CoAlSi (F-43m), Ir on the Co site, 1 in 8 | HSE12 | DOS near EF (about ±0.4 eV): 0.424 states/eV per atom
Sc2RuZn4 (P4/nmm) | HISS | DOS near EF (about ±0.4 eV): 0.143 states/eV per atom
TiNi5Si (P4/mmm), Ag on the Ni site (12-fold site), 1 in 20 | DFT (LDA) | DOS near EF (about ±0.4 eV): 0.575 states/eV per atom
In4AlAs3Sb2 (R3m), Bi on the Sb site (next to 4 In), 1 in 8 | vdW-DF3-opt2 | DOS near EF (about ±0.4 eV): 0.068 states/eV per atom
TiNbWO8 (Amm2), Ta on the Nb site, 1 in 4 | DFT-r2SCAN | DOS near EF (about ±0.4 eV): 0.249 states/eV per atom | near-EF spin polarization: -50.55 % | net spin magnetic moment per cell: 3.992 μ_B | largest single-site spin moment (m_max): 0.571 μ_B
La4SbSe3 (Pmmm), S on the Se site (site 2 of 2), 1 in 12 | DFT-r2SCAN | DOS near EF (about ±0.4 eV): 0.569 states/eV per atom
TaVWMo (Cmmm) | TM | DOS near EF (about ±0.4 eV): 0.827 states/eV per atom
IrRh3 (I4/mmm), Au on the Rh site (site 1 of 2), 1 in 24 | r2SCAN+rVV10 | DOS near EF (about ±0.4 eV): 1.127 states/eV per atom